Calculated properties

the reaction Al(CH3)3(g) + SiH4(g) → Al(SiH3)(CH3)2(g) + CH4(g) was studied in transition-state theory with Eckart tunneling on CCSD(T)//ωB97X-D3(BJ) (remark: not checked against measurements), where its log₁₀ of the rate coefficient in cm³ molecule⁻¹ s⁻¹ at 100 °C in the high-pressure limit equals -31.8, its log₁₀ of the rate coefficient in cm³ molecule⁻¹ s⁻¹ at 200 °C in the high-pressure limit equals -27.9, its log₁₀ of the rate coefficient in cm³ molecule⁻¹ s⁻¹ at 300 °C in the high-pressure limit equals -25.2 and its log₁₀ of the rate coefficient in cm³ molecule⁻¹ s⁻¹ at 400 °C in the high-pressure limit equals -23.2.
Within transition-state theory with Eckart tunneling on CCSD(T)//ωB97X-D3(BJ), the gas-phase oxidative addition of SiH4 to MoCl4 to form MoH(SiH3)Cl4 (remark: the same calculation in ωB97M-V missed its lab check on rates; part of the path wasn't followed, so the barrier may be higher; needs a change of spin, so may be far slower; may be far slower at low pressure; a path in another spin may be far faster; its basis overbinds saddles with such heavy atoms, so the barrier is probably too low) is found to have a log10 of the HPL rate coefficient (cm³ molecule⁻¹ s⁻¹) on the singlet PES at 100 °C of -30.3, a log10 of the HPL rate coefficient (cm³ molecule⁻¹ s⁻¹) on the singlet PES at 200 °C of -26.8, a log10 of the HPL rate coefficient (cm³ molecule⁻¹ s⁻¹) on the singlet PES at 300 °C of -24.4 and a log10 of the HPL rate coefficient (cm³ molecule⁻¹ s⁻¹) on the singlet PES at 400 °C of -22.7.
the gas-phase abstraction Ni(tmeda)Cl2 + CH3 → Ni(CH3N(CH2)CH2CH2N(CH3)CH3)Cl2 + CH4 (tmeda: tetramethylethylenediamine) was studied in transition-state theory with Eckart tunneling on PW6B95-D3(BJ)//ωB97X-D3(BJ) (remark: not checked against measurements; spin-contaminated), where its log₁₀ of the rate coefficient in cm³ molecule⁻¹ s⁻¹ at 100 °C in the high-pressure limit equals -26.8, its log₁₀ of the rate coefficient in cm³ molecule⁻¹ s⁻¹ at 200 °C in the high-pressure limit equals -24.3, its log₁₀ of the rate coefficient in cm³ molecule⁻¹ s⁻¹ at 300 °C in the high-pressure limit equals -22.6 and its log₁₀ of the rate coefficient in cm³ molecule⁻¹ s⁻¹ at 400 °C in the high-pressure limit equals -21.3.
gas-phase ligand exchange between SiH2I2 and Zn(C2H5)2 to form SiHI2CH2CH3 and ZnH(C2H5) was studied in transition-state theory with Eckart tunneling on PBE0-D3(BJ)//ωB97X-D3(BJ) (remark: not checked against measurements), where its log₁₀ of the rate coefficient in cm³ molecule⁻¹ s⁻¹ at 100 °C in the high-pressure limit equals -29.5, its log₁₀ of the rate coefficient in cm³ molecule⁻¹ s⁻¹ at 200 °C in the high-pressure limit equals -26.5, its log₁₀ of the rate coefficient in cm³ molecule⁻¹ s⁻¹ at 300 °C in the high-pressure limit equals -24.6 and its log₁₀ of the rate coefficient in cm³ molecule⁻¹ s⁻¹ at 400 °C in the high-pressure limit equals -23.2.
the gas-phase protolysis Ir(EtCp)(chd) + HI → Ir(chd)I + EtCpH (EtCpH: 1-ethylcyclopentadiene, chd: 1,3-cyclohexadiene) was studied in transition-state theory with Eckart tunneling on r2SCAN-D4//ωB97X-D3(BJ) (remark: the same calculation in ωB97M-V missed its lab check on rates), where its log₁₀ of the rate coefficient in cm³ molecule⁻¹ s⁻¹ at 100 °C in the high-pressure limit equals -22.9, its log₁₀ of the rate coefficient in cm³ molecule⁻¹ s⁻¹ at 200 °C in the high-pressure limit equals -21.1, its log₁₀ of the rate coefficient in cm³ molecule⁻¹ s⁻¹ at 300 °C in the high-pressure limit equals -19.8 and its log₁₀ of the rate coefficient in cm³ molecule⁻¹ s⁻¹ at 400 °C in the high-pressure limit equals -19.0.
Within transition-state theory with Eckart tunneling on PW6B95-D3(BJ)//ωB97X-D3(BJ), the gas-phase reaction Si(CH3)3(NHSi(CH3)3) + Si(OH)(OSiH3)3 → Si(OH)(CH3)3 + Si(CH3)3(NHSi(OSiH3)3) (second reactant: a molecular model of a lone silanol; surface modeled: silica) (remark: not checked against measurements) is found to have a log₁₀ of the rate coefficient in cm³ molecule⁻¹ s⁻¹ at 100 °C in the high-pressure limit of -31.9, a log₁₀ of the rate coefficient in cm³ molecule⁻¹ s⁻¹ at 200 °C in the high-pressure limit of -29.3, a log₁₀ of the rate coefficient in cm³ molecule⁻¹ s⁻¹ at 300 °C in the high-pressure limit of -27.5 and a log₁₀ of the rate coefficient in cm³ molecule⁻¹ s⁻¹ at 400 °C in the high-pressure limit of -26.3.
Within transition-state theory with Eckart tunneling on CCSD(T)//ωB97X-D3(BJ), the formation of ZrCl3 and SiH3Cl from ZrCl4 and SiH3 via gas-phase abstraction (remark: not checked against measurements; its basis overbinds saddles with such heavy atoms, so the barrier is probably too low) is found to have a log₁₀ of the rate coefficient in cm³ molecule⁻¹ s⁻¹ at 100 °C in the high-pressure limit of -16.3, a log₁₀ of the rate coefficient in cm³ molecule⁻¹ s⁻¹ at 200 °C in the high-pressure limit of -15.5, a log₁₀ of the rate coefficient in cm³ molecule⁻¹ s⁻¹ at 300 °C in the high-pressure limit of -14.9 and a log₁₀ of the rate coefficient in cm³ molecule⁻¹ s⁻¹ at 400 °C in the high-pressure limit of -14.5.
the gas-phase reaction HF + SiH3OSiOSiH3 → SiHF(OSiH3)2 (second reactant: a molecular model of a twofold Si, which is a silylene; surface modeled: silica) was studied in transition-state theory with Eckart tunneling on CCSD(T)//ωB97X-D3(BJ) (remark: not checked against measurements), where its log₁₀ of the rate coefficient in cm³ molecule⁻¹ s⁻¹ at 100 °C in the high-pressure limit equals -22.5, its log₁₀ of the rate coefficient in cm³ molecule⁻¹ s⁻¹ at 200 °C in the high-pressure limit equals -20.6, its log₁₀ of the rate coefficient in cm³ molecule⁻¹ s⁻¹ at 300 °C in the high-pressure limit equals -19.3 and its log₁₀ of the rate coefficient in cm³ molecule⁻¹ s⁻¹ at 400 °C in the high-pressure limit equals -18.3.